Calculations on a neutral vacancy on the bismuth sublattice (VBi) in Ba4BiSe2 (space group I4_1/amd, No. 141) (28-atom cell, from the pure elements) with r²SCAN yield a ΔE_f of 3.86 eV.

With DD-PBE0, we obtain for tungsten substituting for iron (WFe) (site 1 of 2) in orthorhombic FeSi2 (12.5% W) a theoretical largest energy gap near the Fermi level of 0.463 eV and a theoretical HOMO-LUMO gap of 0.463 eV. In the lab, undoped FeSi2 (β, orthorhombic, Cmce) shows a band gap of 0.87 eV (298 K, direct).

Calculations on a neutral Hf-on-Rh antisite in Hf2ZrRh (space group P4/mmm) (32-atom cell) with r²SCAN yield a mean radial displacement of the defect's first coordination shell (positive outward) of 0.087 Å and a maximum host-atom displacement of 0.104 Å.

Calculations on the (11-20) surface of La6Co2Pd (space group P-31m) (7.0 Å film) with HSE06 yield a density of states N(E) averaged over approximately E_F ± 0.2 eV of 0.766 states/eV per atom.

With LDA, we obtain for the (1 1 0) facet of Nb5V (space group C2/m, No. 12) (6.1 Å film) (remark: doubtful: it includes the strain energy of another functional's geometry) a surface formation energy of 2.89 J m⁻².

With TPSS, we obtain for Cs4OBr2 (space group I4/mmm, No. 139) (remark: doubtful: it includes the strain energy of another functional's geometry) a formation energy from the elements of -1.51 eV per atom.

Calculations on the (0 0 1) facet of MnBiSe2Br (space group Pnma, No. 62) (12.7 Å film) with HSEsol (remark: not the ground state) yield a theoretical energy band gap of 1.22 eV.

Calculations on a neutral Rh-on-Ir antisite in Ti4IrRh (space group P4/mmm) (24-atom cell) with vdW-DF-cx yield a density of states N(E) averaged over approximately E_F ± 0.4 eV of 0.617 states/eV per atom.